Calculated properties

Crystal & Space group & System & Method & Remark & Result \\
\hline
amorphous 1:1:2 indium-gallium-zinc oxide & - & In atom (with a share of the trapped electrons; neighbours O at 2.10, 2.21, 2.22 and 2.64 Å; nearest metal Zn at 2.60 Å; 1.75 Å from the defect) at an O vacancy holding one H (charge -1; as H on metal; the missing O was bonded to 2 Ga and 1 Zn; nearest metals In at 1.8 Å, Zn at 2.1 Å, Ga at 2.7 Å, In at 3.0 Å and Ga at 3.1 Å) & r2SCAN meta-GGA & not checked against measurements; a learned potential made the glass; it may ionize in a larger cell; metals trap two of the electrons, and in HSE06 such forms are almost never as stable as charge +1; without the cell's charged background, about 0.2 eV higher per unit of positive charge; with the core hole its sign may differ & initial-state In 1s binding-energy shift (relative to its element's mean in the defect-free film) 0.02 eV; initial-state In 1s binding-energy shift (relative to the same atom without the defect) -0.23 eV \\
elementary step SiH2I2* + * → SiH2I* + I* on NbSi2(10-12) with Si termination & - & - & rev-vdW-DF2 & this method missed its lab check; an adsorbate has partly split; it probably has a faster way to split & activation barrier from the adsorbed reactant 0.02 eV \\
4H-SiC & P63mc & Mg migration by the interstitial mechanism, path: the lowest for long-range travel within one plane, charge +2 & r2SCAN meta-GGA & not checked against measurements & migration barrier 2.50 eV; migration volume (positive if pressure raises the barrier) 4.0 Å³; slope of the migration barrier with tensile biaxial strain in the (001) plane 85 meV/%; slope of the migration barrier with tensile strain under uniaxial stress along [100] (minimum over orientations) 18 meV/%; slope of the migration barrier with tensile strain under uniaxial stress along [100] (maximum over orientations) 62 meV/% \\
amorphous In-Ga-Zn oxide (In:Ga:Zn = 1:3:6) & - & O atom (neighbours Ga at 1.87 Å (which has 4 O), Zn at 1.92 Å (3 O), Zn at 1.95 Å (4 O), Zn at 2.14 Å (4 O)), defect-free, quenched sample 2, 1 eV broadening, energy scale calibrated to ZnO's measured peak & LAK with a full core hole on r2SCAN geometries & not checked against measurements; a learned potential made the glass & peak cross-section of the O K-edge absorption (1st of 2 peaks) 1.25 Mb; peak cross-section of the O K-edge absorption (2nd of 2 peaks) 0.47 Mb \\
pristine rutile TiO2(110) after substitution of 2 Br for each of 0.9 O/nm² & - & 1.15 nm² cell & r2SCAN+rVV10 & a rebuilt layer, which a real surface needn't reach; sensitive to the slab's thickness & highest occupied level of the slab's upper half (relative to vacuum) -7.82 eV; lowest unoccupied level of the slab's upper half (relative to vacuum) -5.60 eV \\
W(110) whose terrace holds 3.5 Cl atoms per nm² & - & etch step *WCl + *Cl → WCl2(g) (the W is an adatom, and takes Cl from the terrace), 1.13 nm² cell & r2SCAN+rVV10 & not checked against measurements; the open-shell product is less sure & reaction energy (to the separated products) 6.99 eV; desorption energy of the gaseous product 6.98 eV \\
hydroxylated α-Al2O3(0001), with 15.3 bridging OH per nm² & - & ordered monolayer of the aminosilane C14H16F17NSi (O-H* + R-SiMe2(NMe2) → O-SiMe2R* + HNMe2, R = 1H,1H,2H,2H-perfluorodecyl), 2.56 molecules per nm², 2 per cell & rev-vdW-DF2 & this kind of calculation missed its lab check; such changes were mostly too negative & change in work function on coating (the step in the vacuum level, with no band bending) 1.17 eV \\
hafnon (HfSiO4) & - & Bi-for-Hf substitution (BiHf), in its lowest form at each charge & HSE06 hybrid DFT & not checked against measurements & relaxation volume (charge +1, Fermi level at the valence band top) 1.5 Å³; relaxation volume (charge +1, Fermi level at the conduction band bottom) 5.5 Å³; slope of the formation energy with tensile biaxial strain in the (001) plane (charge +1, Fermi level at the valence band top) -5 meV/%; slope of the formation energy with tensile strain under uniaxial stress along [100] (charge +1, Fermi level at the valence band top) -2 meV/% \\
(001)-oriented ferroelectric BaTiO3 film (P4mm) sandwiched between short-circuited TiN(001) electrodes & - & 17 cation planes thick, ending in BaO, rock-salt TiN strained to fit the film, abrupt single-domain model, at the interface that the polarization points toward & r2SCAN+rVV10 & not checked against measurements; the electrode is strained by up to 6.1% & areal density of contacts from the film's Ba to the electrode's Ti 31.8 per nm²; shortest length of contacts from the film's Ba to the electrode's Ti 3.12 Å; mean length of contacts from the film's Ba to the electrode's Ti 3.91 Å; areal density of contacts from the film's Ba to the electrode's N 25.4 per nm²; shortest length of contacts from the film's Ba to the electrode's N 3.39 Å; mean length of contacts from the film's Ba to the electrode's N 3.39 Å \\
SiH2SiH2 adsorbed on Si-terminated tetragonal WSi2(112) & - & - & optB88-vdW//rev-vdW-DF2 & the same calculation in rev-vdW-DF2 missed its lab check; some starts fell apart, so it may be short-lived & formation energy (against SiH4(g) and H2(g)) -1.16 eV \\
the reaction MoO2(CH3)I* + H* → MoO2I* + CH4* on Mo(321) & - & - & rev-vdW-DF2 & this method missed its lab check; only an estimate, as no saddle converged & activation barrier from the separately adsorbed reactants 1.44 eV \\
2×1 reconstruction of the clean Si(001) surface & - & reaction Si2H6(g) → SiH3* + SiH3* (dissociative adsorption; the two halves go to the two atoms of one dimer) at whichever two nearby dimer atoms give the lowest path (bare Si and bare Si), 2.36 nm² cell & rev-vdW-DF2//r2SCAN+rVV10 & r2SCAN+rVV10 missed its lab check on barriers; a lower path may exist & activation barrier (from the adsorbed state) 0.68 eV; transition-state energy (relative to the separated reactants) 0.08 eV; reverse barrier 2.44 eV; overall barrier (largest rise from any state to a later one) 0.68 eV \\
cyclo[C(C(C)(CH3))CHCHC(CH2)CHCH]_ad + O_ad → cyclo[C(C(C)(CH3))CHCHC(CH)CHCH]_ad + OH_ad on the (10-11) surface of Ru & - & - & r2SCAN+rVV10//rev-vdW-DF2 & the same calculation in rev-vdW-DF2 missed its lab check & activation barrier from the separately adsorbed reactants 1.38 eV \\
gaseous Al(CH2Ph)Cl2 & - & - & PBE0-D3(BJ) & - & Al-C distance (centre to ligand) 1.941 Å; Al-Cl distance (centre to ligand) 2.088 Å; intrinsic atomic orbital charge on the central Al 1.07 e; Bader charge on the central Al 2.35 e \\
electron-impact cracking of SnH2I2 gas to SnHI2⁺ + H + 2e⁻ & - & - & B2GP-PLYP-D3(BJ)//ωB97X-D3(BJ) & not checked against measurements & thermochemical threshold energy at 0 K 10.33 eV \\
a free-standing (001) film of 6 cation layers cut from monoclinic (P21/c) Hf0.5Zr0.5O2 & - & Hf and Zr in alternate planes, with 2 × (O replaced by NH) on each face per 27 Å² cell & r2SCAN+rVV10 & not checked against measurements; sensitive to the arrangement of H & mean bond length of O bound to 3 cations (at the face with the lower vacuum level) 2.07 Å; mean Bader charge of O bound to 3 cations (at the face with the lower vacuum level) -1.30 e \\
Rh & Fm-3m, cubic & unsupported (110) film with a thickness of 1.21 nm, made, 9 atomic layers, 300 K, current along [001] & RPBE on rescaled r2SCAN geometries & not checked against measurements; functionals differ widely on its moments & ballistic conductance per width 25.1 G₀/nm; ballistic conductance per cross-sectional area 1.59 ×10¹⁵ S/m²; ratio to the bulk's ballistic conductance per area 0.682; ratio to the bulk's conductivity (at the same constant relaxation time) 0.410 \\
TiN(111), with a full layer of O in the places of the next N, and H on one O in three & - & surface Ti atom (bonded to 3 O, and to 2 O of the adsorbate; 0.8 Å above the adsorbate-free surface's top heavy atom) beside intact adsorbed O2, coverage 1.08 per nm² & RPBE ΔSCF on r2SCAN+rVV10 geometries & its lab check passed, but had no case like this; an idealized termination; at best metastable, as a reacted form is lower; a bond of the surface opens & core-level Ti 2p3/2 binding-energy shift (relative to the substrate's own line) 1.17 eV \\
gaseous WClBr3 & - & name: tribromochlorotungsten & PBE0-D3(BJ)//ωB97X-D3(BJ) & the singlet is spin-contaminated, so the true gap is probably about twice this & electronic energy of the singlet relative to the triplet 0.32 eV \\
C15 Ni2Hf & - & r2SCAN structure & LAK & - & product ρλ of resistivity and mean free path (constant mean free path) 18.1 ×10⁻¹⁶ Ω m² \\
alpha-ThSi2-type LaGe2 & I41/amd & r2SCAN structure & r2SCAN meta-GGA & - & ballistic conductance per area (across the (001) plane) 0.414 ×10¹⁵ S/m²; ballistic conductance per area (across the (100) plane) 0.348 ×10¹⁵ S/m²; ballistic conductance per area (across the (110) plane) 0.377 ×10¹⁵ S/m²; ballistic conductance per area (across the (101) plane) 0.361 ×10¹⁵ S/m²; ballistic conductance per area (across the (111) plane) 0.383 ×10¹⁵ S/m² \\
surface reaction SiH3CH3* → SiH2CH3* + H* on the Si-terminated PtSi(011) surface (axes b < a < c) & - & - & r2SCAN+rVV10//rev-vdW-DF2 & not checked against measurements & reaction energy (each species adsorbed separately) -1.66 eV \\
gaseous SnMe3(NMe2)⁺ & - & doublet, cation of: (dimethylamido)trimethyltin & ωB97X-D3(BJ) & - & Sn-C distance (center to ligand) 2.110 Å; Sn-N distance 2.201 Å; C-Sn-C angle 117 degrees; smallest C-Sn-N angle 99 degrees; largest C-Sn-N angle 102 degrees \\
clean Cu(100) single-crystal surface & - & ordered monolayer of the amine C8H19N (R-NH2 → RNH2*, R = octyl), 4.51 molecules per nm², 2 per cell & rev-vdW-DF2 & this kind of calculation missed its lab check; such changes were mostly too negative; not every molecule is bonded to the surface & change in work function on coating -1.67 eV \\